Q: What does DFT-PBEsol give for In₃Sc₆Cd₂Mg (space group C2/m, No. 12) (remark: doubtful: the cell and its end members may not have kept one structure)?
A: The mixing enthalpy with respect to P4/mmm MgSc₂In and P4/mmm CdSc₂In is 0.767 meV per atom.

Q: What does DFT (r2SCAN) give for In₃Sc₆CdMg₂ (space group C2/m, No. 12) (remark: doubtful: the cell and its end members may not have kept one structure)?
A: The mixing enthalpy with respect to P4/mmm MgSc₂In and P4/mmm CdSc₂In is 5.239 meV per atom.